SnSTe (P-6m2), on the lattice of TiSTe by r2SCAN+rVV10 → D(E) averaged from about 0.2 eV below to about 0.2 eV above E_F 0.365 states/eV per atom
Sc-Au-Sn compound ScAu₂Sn (P4/mmm, No. 123) by r2SCAN → D(E) averaged from about 0.2 eV below to about 0.2 eV above E_F 0.511 states/eV per atom, mean Fermi speed 7.015 10⁵ m/s, Drude ħω_p (rms average over x, y and z) 6.363 eV, ab-plane unscreened plasma frequency 5.352 eV, ħω_p,c 8.011 eV, direction-averaged resistivity scaling figure of merit (ρ_0λ) 9.757 10⁻¹⁶ Ω m²
LiHg₂BSe₄ (I4̄, No. 82), under biaxial strain of -1.5% in the (001) plane by r2SCAN → calculated smallest valence-to-conduction band gap at the same k-point 1.194 eV
ordered CdS₀.₇₅Se₀.₂₅ (I4/mmm, No. 139), uniaxially strained by +2% along [100], zero transverse strain by HSE06 → calculated smallest valence-to-conduction band gap at the same k-point 1.608 eV, strain energy 3.060 meV/atom, stress along the uniaxial loading direction (positive for tension) 2.244 GPa
BAl₂P₂As (I4̄m2, No. 119) by r2SCAN → enthalpy of formation -0.3 eV atom⁻¹
Mg2ZnN2 (I4/mmm), +1% uniaxial strain along [100] by r2SCAN → unit-cell edge length c 12.14 Å, mass density 3.950 g cm⁻³, average nearest-neighbour interatomic distance 1.957 Å, min. Zn–1NN distance 1.832 Å, maximum distance from Zn to its first-shell neighbors 1.832 Å, average strain perpendicular to the loading direction -0.077 %
Ga₅NAs₄ (I4̄m2, No. 119) by HSE06 → volume per atom 20 A^3/atom
calcium zinc bromide (CaZnBr₂) (R3̄m, No. 166), in the CaHgBr₂ lattice by G0W0+BSE → E_b (lowest direct exciton) 0.911 eV, refractive index at 589 nm including excitonic effects 1.959